First-principles data

Task: estimate the SOGGA11 result for monoclinic Ni₆SnSr₂ (C2/m).
Answer: average volume per atom 18.8 Å^3/atom

Q: What does PBEsol give for hexagonal Mg₅Sr (P6/mmm)?
A: The bulk elastic modulus is 30 GPa.

Task: estimate the PET-OMat-S (machine-learned potential) result for BaAuP (I-4m2).
Answer: ΔH_f -0.82 eV atom⁻¹

Task: estimate the MS2 result for trigonal Mo₅W (P-3m1).
Answer: density of electronic states g(E) within roughly 0.2 eV on either side of the Fermi level 0.583 states/eV per atom

Q: What does HSE06 give for hexagonal B₅GaN₄P₂ (P-6m2)?
A: The calculated E_gap is 1.42 eV.

Task: estimate the r2SCAN+rVV10 result for trigonal HfS₂Te₂W (P3m1).
Answer: average volume per atom 23.8 Å^3/atom

Task: estimate the LDA result for Zr4GaSi (I422) (remark: doubtful: it includes the strain energy of another functional's geometry).
Answer: ΔH_f -0.65 eV atom⁻¹

Task: estimate the r2SCAN result for HfZr5N6 (P-62m).
Answer: density of electronic states g(E) within roughly 0.4 eV on either side of the Fermi level 0.556 states/eV per atom

Q: What does BEEF-vdW give for monoclinic Au₆InSn₂ (C2/m) (strained +2.25% in shear between [100] and [010])?
A: The calculated E_gap is 0.00 eV.

Task: estimate the MACE-MPA-0 (machine-learned potential) result for hexagonal Ba₂NiPdSb₂ (P-6m2).
Answer: frequency of the lowest Γ-point optical mode (negative values denote imaginary frequencies) 50.25 1/cm

Q: What does r2SCAN give for Al2Ga2BP5 (R3m) (R3m order with 0% unlike pairs)?
A: The average volume per atom is 18.7 Å^3/atom.

Task: estimate the PET-MAD-S 1.6 (machine-learned potential) result for tetragonal AlAs₄In₂Y (I4/mmm).
Answer: modulus of rigidity (Hill average) 31.96 GPa, E_VRH 83.99 GPa, single-crystal elastic constant C11 142.3 GPa, single-crystal elastic constant C12 38.75 GPa, single-crystal elastic constant C13 40.71 GPa and single-crystal elastic constant C33 152.2 GPa

Q: What does PBEsol give for orthorhombic CoFe₃ (Immm) (+1.5% isotropic strain within the (010) plane)?
A: The average volume per atom is 11.3 Å^3/atom.

Task: estimate the r2SCAN+D3(BJ) result for orthorhombic O₂Se (Pmc2₁) (-0.75% isotropic strain within the (100) plane).
Answer: calculated minimum vertical band gap 4.308 eV

Q: What does r2SCAN give for cubic C₆CoCs₂N₆Na (Fm-3m) (+3.6% isotropic strain within the (001) plane) (remark: doubtful: two programs disagree under PBEsol)?
A: The effective mass of electrons is 7.07 m₀.

Q: What does GFN1-xTB (tight binding) give for SiGe (P-6m2) (+0.75% biaxial strain in the (10-10) plane)?
A: The frequency of the lowest Γ-point optical mode (negative values denote imaginary frequencies) is 50.75 1/cm.

Task: estimate the PET-OMat-S (machine-learned potential) result for tetragonal Co₂CuNi (P4mm).
Answer: frequency of the lowest Γ-point optical mode (negative values denote imaginary frequencies) 142.7 1/cm

Task: estimate the TASK result for tetragonal rutile O₂Sn (-2.25% biaxial (100) strain at constant perpendicular cell length).
Answer: effective mass of electrons 0.28 m₀
In the lab, unstrained O2Sn (P42/mnm) shows an electron mass of 0.3 m_e (density-of-states).

Q: What does PET-OMat-S (machine-learned potential) give for tetragonal CdH₁₀K₆Zn (I-42m) (+1% isotropic strain within the (001) plane)?
A: The average volume per atom is 18.8 Å^3/atom.

Q: What does PBEsol give for triclinic Ag₄In₄S₃Se₅ (P1) (-1% isotropic strain within the (001) plane)?
A: The average volume per atom is 25.7 Å^3/atom.

Q: What does WC give for rhombohedral Ag₂Mg₄Pd (R-3m)?
A: The density of electronic states g(E) within roughly 0.2 eV on either side of the Fermi level is 0.358 states/eV per atom.

Q: What does r2SCAN+rVV10 give for tetragonal GeIr₄Sc₂Sn (P4/nmm) (remark: doubtful)?
A: The density of electronic states g(E) within roughly 0.4 eV on either side of the Fermi level is 0.171 states/eV per atom.

Q: What does PET-OMAD-S (machine-learned potential) give for Cd3Mg2STe4 (Cm)?
A: The bulk elastic modulus is 40 GPa.

Q: What does r2SCAN give for orthorhombic GaNiW (Cmmm) (lattice fixed to that of WNiAl)?
A: The mean nearest-neighbour distance is 2.525 Å and the Ga-site bond length averaged over the 13 nearest neighbours is 2.737 Å.

Q: What does HSE06 give for orthorhombic NiV₁₁ (Immm)?
A: The ΔH_f is -0.06 eV atom⁻¹.

Task: estimate the HSE12 result for hexagonal CuRbSe (P6₃/mmc).
Answer: strong-absorption onset (α = 10 μm⁻¹) 2.738 eV, optical reflectivity at a wavelength of 589 nm 18.03 %, refractive index at 589 nm 2.430, k at 589 nm 0.305, refractive index at 193 nm 1.869 and k at 193 nm 0.879

Task: estimate the vdW-DF-C09 result for Ni3Ag2PtCu9 (Cm) (remark: doubtful: the smearing may have much effect on the result).
Answer: maximum site-projected spin moment 0.000 Bohr magnetons

Task: estimate the rigid-ion Morse (force field) result for monoclinic BaCa₅O₆ (C2/m) (+3% isotropic strain within the (001) plane).
Answer: average volume per atom 15.1 Å^3/atom

Task: estimate the rev-vdW-DF2 result for C6NH6Br3 (P21/m) (-3% biaxial strain in the (001) plane).
Answer: calculated E_gap 3.36 eV

Task: estimate the MACE-MPA-0 (machine-learned potential) result for orthorhombic Si₅Sn (C222).
Answer: average volume per atom 22.8 Å^3/atom

Q: What does HSE06 give for monoclinic Ge₄NiPd₂Pt (Pm)?
A: The calculated E_gap is 0.00 eV.

Q: What does PBEsol give for hexagonal AlGaTa₆ (P-6m2)?
A: The ΔH_f is -0.01 eV atom⁻¹.